Computed values

Co(0001)/zabuyelite-structured Li2CO3(001) was studied in r²SCAN+rVV10 (remark: this method failed a lab check: a work of adhesion's change between two substrates), where its work of separation equals 0.490 J/m², its work of adhesion (at most twice the metal's surface energy) equals 0.487 J/m² and its contact angle equals 144 degrees.
Within r²SCAN+rVV10, a Fm-3m Al(100)/Pc Ag2ZnSiO4(010) junction (remark: this method failed a lab check: work of separation) is found to have a work of separation of 2.02 J/m².
a Pnnm NiSb2(010)/I4/mmm Na2HgO2(001) junction was studied in r²SCAN+rVV10 (remark: this method failed a lab check: work of separation), where its work of separation equals 0.282 J/m².
Within r²SCAN+rVV10, I4/m Ti5Se4(110) on Fm-3m Cu(110), fit 2 is found to have a work of separation of 1.62 J/m², a shortest distance across of 2.29 Å and a contact potential of -0.848 eV.
Within r²SCAN+rVV10 with HSE06 band edges, the F-43m SiC(110)/I-42d CdSiAs2(101) heterojunction is found to have a valence offset (film less substrate) of -1.06 eV and a conduction offset (film less substrate) of -0.295 eV.
Ga(010) on LaAlO3(11−20) (rhombohedral perovskite structure) was studied in r²SCAN+rVV10 (remark: this method failed a lab check: a work of adhesion's change between two substrates), where its work of separation equals 1.15 J/m², its work of adhesion (at most twice the metal's surface energy) equals 1.15 J/m² and its contact angle equals 97.4 degrees.
NaNi4Cd8 (space group I4/mmm) was studied in r²SCAN (remark: the crystal is unstable), where its energy given off on taking up solid Mg equals 0.79 eV per Mg atom.
Within r²SCAN+rVV10, Pm-3m HoHg(110) on Pm-3m NdHg(110) is found to have a work of separation of 2.21 J/m², a shortest distance across of 3.17 Å and a contact potential of 0.244 eV.
Within a dielectric-dependent hybrid + spin-orbit coupling, a CaHfO3/Bi0.5Y0.5ScO3 heterostructure, (001) orientation, at the in-plane lattice constant of Bi0.5Y0.5ScO3 (remark: this method failed a lab check: barrier for electrons) is found to have an electron barrier from the first layer into the second of -1.13 eV.
Within r²SCAN+rVV10 with HSE06 band edges, the R-3c CaCO3(10-14)/P63mc AlN(11-20) heterojunction is found to have a valence offset (film less substrate) of -1.40 eV and a conduction offset (film less substrate) of 0.0931 eV.
Within r²SCAN+rVV10 with HSE06 band edges, the P63mc InN(10-10)/C2/c SrSiO3(100) heterojunction, fit 2 is found to have a valence offset (film less substrate) of 2.21 eV and a conduction offset (film less substrate) of -3.56 eV.
a HfSe2/HfS2 heterobilayer was studied in r²SCAN+rVV10, where its binding energy equals 13.8 meV/Å², its spacing equals 3.37 Å and its interface dipole equals -0.00366 eV.
Fm-3m NiSi2(111) on Cmcm Nb2B3(010), fit 2 was studied in r²SCAN+rVV10, where its work of separation equals 4.01 J/m², its shortest distance across equals 2.38 Å and its contact potential equals 0.451 eV.
the Pn-3m Cu2O(111)/P63/mmc MoSe2(0001) heterojunction was studied in r²SCAN+rVV10 with HSE06 band edges, where its valence offset (film less substrate) equals 0.0971 eV and its conduction offset (film less substrate) equals 0.648 eV.
Within r²SCAN+rVV10, a Pm-3m LaAlO3(110)/P-3m1 CaMg2As2(0001) junction is found to have a work of separation of 1.08 J/m², a shortest distance across of 1.95 Å and an interface dipole of -0.118 eV.
Within r²SCAN+rVV10, a Pm-3m CsPbCl3(100)/Fd-3m Ge(100) junction is found to have a work of separation of 0.388 J/m², a shortest distance across of 2.56 Å and an interface dipole of -2.17 eV.
Within r²SCAN+rVV10 with HSE06 band edges, the single-layer phosphorene/Sc(0001) interface (remark: the sheet didn't stay whole; this method failed a lab check: a barrier's change between two contacts, against spectra) is found to have an electron barrier of 0.636 eV and a hole barrier of 0.881 eV.
Within r²SCAN+rVV10, an I4/mcm Zr2Si(001)/Fm-3m TiC(100) junction is found to have a work of separation of 3.68 J/m², a shortest distance across of 1.81 Å and a contact potential of -0.383 eV.
a P-6m2 WN(0001)/I4/mmm Sr4P2O(001) stack was studied in r²SCAN+rVV10 with HSE06 band edges (remark: this method failed a lab check: a barrier's change between two metals on one substrate), where its electron barrier equals 0.266 eV and its hole barrier equals 1.64 eV.
C2FeSc2 (space group C2/m) was studied in r²SCAN, where its volume equals 13 Å³/atom.
an I41/a HfGeO4(001)/P63mc AlN(10-10) junction was studied in r²SCAN+rVV10, where its work of separation equals 1.64 J/m², its shortest distance across equals 1.77 Å and its interface dipole equals 0.197 eV.
Within r²SCAN+rVV10, a Fm-3m Al(100)/Ccce AuSn4(010) junction is found to have a work of separation of 1.26 J/m², a shortest distance across of 2.63 Å and a contact potential of 0.168 eV.
a P6/mmm SrPd5(10-10)/I-42d CdSnP2(110) junction was studied in r²SCAN+rVV10 (remark: this method failed a lab check: work of separation), where its work of separation equals 2.99 J/m².
the R-3m SrCeN2(10-14)/P63mc AlN(11-20) heterojunction was studied in r²SCAN+rVV10 with HSE06 band edges, where its valence offset (film less substrate) equals 0.104 eV and its conduction offset (film less substrate) equals -3.57 eV.